bare Mo(110), thiophene adsorbed, 1.12 nm² cell | transition-state theory on rev-vdW-DF2//r²SCAN+rVV10 (remark: this method missed its lab check on desorption) | activation energy for molecular desorption from the Arrhenius equation at 250 °C: 2.62 eV | log10[k_des,mol (s⁻¹)] at 150 °C: -13.5 | log10[k_des,mol (s⁻¹)] at 250 °C: -7.5 | log10[k_des,mol (s⁻¹)] at 350 °C: -3.5 | log10[k_des,mol (s⁻¹)] at 450 °C: -0.6
CsCl-type LuPd (space group Pm-3m) | RPBE (remark: not checked against measurements) | ρλ at constant λ: 8.70 ×10⁻¹⁶ Ω m²
amorphous indium gallium zinc oxide with an atomic ratio of In:Ga:Zn = 5:1:6, In atom (bonded to 6 O; 3.20 Å from the defect) at interstitial H (charge +1; as a hydroxyl; nearest metals Zn at 2.3 Å, Zn at 2.5 Å, In at 2.5 Å, In at 2.7 Å and In at 2.9 Å) | r²SCAN (remark: not checked against measurements; a learned potential made the glass; without the cell's charged background, about 0.2 eV higher per unit of positive charge; with the core hole its sign may differ) | In 1s binding energy shift without final-state effects, relative to the In average in the defect-free film: -0.25 eV | initial-state In 1s core-level binding energy shift relative to the same atom in the defect-free structure: 0.08 eV
gas-phase reaction B(OtBu)3 + H2S → B(OtBu)2(SH) + tBuOH | PBE0-D3(BJ) (remark: not checked against measurements; the barrier from the reactants' complex may be much higher) | ΔH^‡ at 298 K for one step, referenced to isolated reactants: 104.6 kJ mol⁻¹ | single-step activation entropy from isolated reactants at T = 298 K, p = 1 bar: -156 J/(mol K)
Ta6Zn7 (space group R-3m), r2SCAN structure | GGA-PBEsol | product of bulk resistivity and electron mean free path for current along a, with constant mean free path: 33.2 ×10⁻¹⁶ Ω m² | c-axis ρ₀λ figure of merit in the constant-mean-free-path approximation: 22.1 ×10⁻¹⁶ Ω m² | product of bulk resistivity and electron mean free path ρ0λ (constant λ, conductivity averaged over directions): 28.5 ×10⁻¹⁶ Ω m²
originally adsorbate-free Ge(100) with buckled dimer rows in p(2×2) order, with 4.7 HCl nm⁻² added by adsorption, 1.28 nm² cell | HSE06//r²SCAN+rVV10 (remark: a rebuilt layer, which a real surface needn't reach; r2SCAN+rVV10 missed its lab check on level shifts) | change in vacuum level on surface modification, aligned to the potential in the slab interior: 1.11 eV
amorphous SiO2 film surface with an areal OH density of 4.1/nm², reaction O-[C3H9Si]* + Mo(NMe2)4 → O-Mo(NMe2)3* + [C3H9Si]NMe2 (Mo(NMe2)4 = tetrakis(dimethylamido)molybdenum) at a full inhibitor layer of (dimethylamino)trimethylsilane (bound by SiMe3(NMe2) + H* → SiC3H9* + C2H7N; 2.8 per nm²), less one molecule per cell,, 1.45 nm² cell | optB88-vdW//r²SCAN+rVV10 (remark: not checked against measurements; one patch of a glass that a learned potential made; the slab has a lower form) | ΔE_rxn (separated reactants → adsorbed products): 0.92 eV
dissociative ionization of gaseous ScOCl into ScCl + O⁺ + 2 e⁻ by electron impact | CCSD(T)//ωB97X-D3(BJ) (remark: not checked against measurements; a ground state's spin is unsure) | 0 K thermochemical limit for the reaction: 20.61 eV
the reaction WBr* + H* → W* + HBr* on W(110) | optB88-vdW//rev-vdW-DF2 (remark: the same calculation in rev-vdW-DF2 missed its lab check; a lower minimum lies just before the saddle) | activation barrier with respect to the separately adsorbed reactants: 2.56 eV
first transition state in the aqueous oxidation of the Si-Si bond of SiH2(OH)-SiH3 (a cluster model of silicon) by HO2⁻, 3 further explicit waters, etchant at 1 mol/L, multistep oxidation; at this point: Si-O forms | B3LYP-D4/C-PCM | Si–Si(leaving group) distance: 2.345 Å | imag. freq. (abs. value): 66 1/cm | incipient Si–O bond length: 2.290 Å | attack angle relative to the bond to the leaving group: 78 degrees
bare wurtzite ZnO(10-10), reaction Zn* + WCl6(g) → [1 W in Zn's place, with 4 Cl adsorbed]* + ZnCl2(g) at a top Zn atom (originally bonded to 3 O), 1.34 nm² cell | rev-vdW-DF2//r²SCAN+rVV10 (remark: not checked against measurements; a state may be metastable) | reaction energy for the conversion step: -5.30 eV
hydroxylated α-Al2O3(0001), with 15.3 bridging OH per nm², Zr atom (in Cl2Zr; bonded to 2 Cl, and to 4 O of the surface) of the adsorbed product of the step O-H* + O-ZrCl3* → (O)2ZrCl2* + HCl (earlier: ZrCl4 binds at O-H and loses Cl as HCl), coverage 0.73 per nm² | r²SCAN on r²SCAN+rVV10 geometries (remark: the product may have lower forms) | Bader atomic charge q(Zr) in the electronic ground state: 2.53 e | QTAIM charge of Zr in the presence of the core hole, including the hole's charge: 2.54 e | increase in the adsorbate's Bader electron population with the core hole (an overestimate of the charge transfer): 0.62
interstitial Mg atom in low-density a-SiO2, charge +2, Fermi level at mid-gap, mean over cells' lowest sites | r²SCAN+rVV10 on r²SCAN geometries (remark: not checked against measurements; the glass is a bond-switching model) | insertion energy relative to bulk Mg: 0.05 eV | solution energy relative to an isolated Mg atom: -1.77 eV
isolated F adatom on an unsupported hBN monolayer | dielectric-dependent range-separated hybrid r²SCAN (remark: depends on the cell's size; such values missed their lab check) | (+/0) level relative to the valence band maximum: 0.20 eV | (+1/0) charge transition level relative to the vacuum level: -7.65 eV
amorphous InGaZnO4, Ga atom (bonded to 5 O; 3.14 Å from the defect) at an O vacancy holding two H (charge 0; as two H on metals; the missing O was bonded to 1 Ga and 2 Zn; nearest metals Zn at 1.5 Å, Zn at 2.7 Å, Zn at 2.8 Å, Zn at 3.5 Å and Ga at 3.5 Å) | r²SCAN (remark: such values missed their lab check; a learned potential made the glass; the structure isn't a minimum in HSE06; includes a lasting rearrangement of the glass) | NQCC C_Q for Ga-71: -13.4 MHz | quadrupole asymmetry parameter η: 0.63
m-hafnium oxide, Hf_i, charge -1, spin 1/2, about C1 symmetry, nucleus: Hf with 6 O at 2.11 to 2.50 Å and 3 Hf at 2.61 to 2.84 Å, part of the defect and with the most spin | PBEsol on HSE06 geometries (remark: hardly checked against measurements for such a metal; the orbital term is left out, and may be large; the isotropic part lacks core polarization) | isotropic component of the ¹⁷⁷Hf hyperfine tensor: 83.5 MHz | axial hyperfine constant b of hafnium-177 with A∥ = a + 2b: 25.5 MHz
a free-standing (001) film of 6 cation layers cut from polar orthorhombic (Pca21) HfO2, polar axis c, 1×2 cell, with 2 × (OH⁻ added on the positive face and H⁺ added on the negative face), doped with 2 Nd for Hf and 1 O vacancy per 52 Å² cell, dopants in the outermost cation layer at the polarization's positive face | r²SCAN+rVV10 (remark: not checked against measurements; sensitive to the arrangement of H; the k-mesh can miss a band edge; 4f levels left out) | IP of the P+ surface: 6.07 eV | VBM depth below the vacuum level of the negative polar face: 5.39 eV | P+ surface electron affinity: 2.32 eV | P− surface electron affinity: 1.65 eV | calculated bandgap energy (counting any surface states): 3.74 eV
hydroxylated ZrO2(-111) in the monoclinic phase, with 4.5 bridging OH/nm², reaction [C4H10O3P]H* + HfCl4 → [C4H10O3P]HfCl3* + HCl at a full inhibitor layer of butylphosphonic acid (bound by BuPO3H2 + OH* → PC4H10O3* + H2O; 4.5 per nm²), 1.33 nm² cell | r²SCAN+rVV10 (remark: an unconfirmed saddle; the reference layer relaxed to a lower form) | reacting H–Cl bond distance at the saddle point: 1.45 Å | reacting Hf–O bond distance at the saddle point: 2.06 Å | reacting O–H bond distance at the saddle point: 1.42 Å | reacting Hf–Cl bond distance at the saddle point: 2.68 Å
fcc iridium, V_Ir-mediated Ga_Ir diffusion, path: the lowest for long-range travel | r²SCAN (remark: the same calculation in PBEsol missed its lab check) | lowest principal component of the activation elastic dipole tensor, transition state minus the orientation average of the ground state (positive if the crystal expands): -1.9 eV | intermediate principal component of the activation elastic dipole, saddle point minus orientation-averaged ground state (positive if it expands the crystal): 3.9 eV | max. principal value of the migration dipole tensor, transition state minus orientational average of the ground state (> 0 for expansion): 15.6 eV
the aqueous cleavage of the Si-N bond of Si(NH2)2-NH in the ring Si(NH2)2NH(SiH2NH)2 (a cluster model of silicon nitride) by HF with H3O⁺, 3 further explicit waters, etchant at 1 mol/L, its parts already together, associative path | r²SCAN-D4/SMD//B3LYP-D4 (remark: this method missed its lab check; probably overstates the barrier, as another protonated group would leave first; another path, with a much lower barrier, may be taken instead; ωB97M-V's Si-N barriers are far below those from measured etch rates) | ΔG‡ at 25 °C (maximum rise in G from the reactants or any prior minimum): 23.0 kJ mol⁻¹ | log10(k_Eyring/s⁻¹) per bond at 25 °C with 1 mol/L pre-associated etchant: 8.8
single Cu adatom on Cu(100) with a 3:1 Cu:Ta mixed surface layer | r²SCAN+rVV10 (remark: the added element's arrangement is assumed) | shortest distance to an Cu atom at the transition state of the lowest-barrier hop: 2.28 Å | perpendicular height at the transition state for the most favourable hop, referenced to the clean surface's highest atom: 1.76 Å | Bader charge at the transition state for the most favourable hop: -0.14 e | adatom spin moment magnitude (Hirshfeld) at the lowest-barrier hopping saddle point: 0.00 μ_B
B- and P-doped silica glass with B:P:Si = 3:2:14 (simulated as Si28B6P4O75), reaction Si-O + H2 → Si-H + H-O of one molecule with one Si-O bond, at one 1.61 Å bond picked as typical, with the attacked Si bonded to 4 O, and the leaving O to 2 Si at an angle of 137° to the bond | r²SCAN+rVV10 (remark: the glass is a bond-switching model) | calculated Eg (Γ point, unreacted cell without the molecule): 5.71 eV | calculated supercell band gap at Γ with the unreacted molecule nearby: 5.78 eV | calculated supercell bandgap at the Γ point in the transition state: 5.50 eV | calculated Eg (supercell, Γ, product state): 5.76 eV
clean (100)-oriented TiN surface, reaction [C5H4N]* + Mo(PhEt)2 → [C5H4N]Mo(PhEt)* + PhEt (Mo(PhEt)2 = bis(ethylbenzene)molybdenum) at a full inhibitor layer of pyridine (bound by pyridine → C5H4N* + ½ H2; 4.5 per nm²), 1.78 nm² cell, gas at 10 Pa | transition-state theory on r²SCAN+rVV10 (remark: not checked against measurements; from a constrained structure, not a true saddle; its electronic state is in doubt; with estimated vibrations) | base-10 logarithm of the Arrhenius A factor for reaction from the adsorbed precursor state in s⁻¹ at 250 °C: 12.8 | log10 of the surface reaction rate constant relative to the adsorbed state, k in s⁻¹, T = 250 °C: -44.8
surface reaction cyclo[C(CH3)(SiI3)CHCHCHCH](ads) → MeCp(ads) + SiI3(ads) on PtSi(011) with Si termination (b < a < c setting) | r²SCAN+rVV10//rev-vdW-DF2 (remark: not checked against measurements; a pose with a barely broken bond is lower) | reaction energy relative to isolated adsorbed species, without coadsorbate interactions: -0.98 eV